Calculated properties

Ca4NSbTe in Cmcm by r²SCAN → effective mass of electrons 0.31 m_e